DFT results

* amorphous HfO2 with 6.7 F per nm², reaction F* + Hf(NMe2)4 → NMe2* + HfF(NMe2)3 (Hf(NMe2)4 = tetrakis(dimethylamido)hafnium), 1.19 nm² cell: optB88-vdW//r2SCAN+rVV10 (remark: r2SCAN+rVV10 missed its lab check on barriers; crowded by its periodic images; one patch of a glass that a learned potential made; the slab has a lower form) activation energy from the adsorbed state 0.59 eV, TS energy relative to separated reactants -2.16 eV